Q: What does LC-ωPBE-D3(BJ)/SMD//B3LYP-D4 give for Ti–N bond cleavage in Ti(OH)3-NHTi(OH)3 (a cluster model of an oxidized titanium nitride surface) by HBr in aqueous solution (3 further explicit waters, etchant at 1 mol/L, its parts already together, a path on which the metal first binds the new group) (remark: this method missed its lab check; no saddle was found, so a constrained structure stands in for it; includes the metal's uptake of water; the metal may hold too few waters; forms with a further bridge, which can be much lower, were left out)?
A: The ΔG_TS2 relative to the free reactants (Ti-N breaking, T = 25 °C) is -26.0 kJ/mol.